| compound | symmetry | method | result |
|---|---|---|---|
| Sr$_{3}$Pd$_{7}$Cu$_{2}$ | R$\bar{3}$m | r²SCAN | nearest neighbours (Pd–Cu) 2.58 Å; nearest neighbours (Pd–Pd) 2.75 Å; nearest neighbours (Sr–Pd) 3.17 Å; nearest neighbours (Sr–Cu) 3.18 Å |
| Pd$_{8}$AuSi$_{2}$ | Immm | r²SCAN | nearest neighbours (Pd–Si) 2.47 Å; nearest neighbours (Pd–Pd) 2.66 Å; nearest neighbours (Pd–Au) 2.70 Å |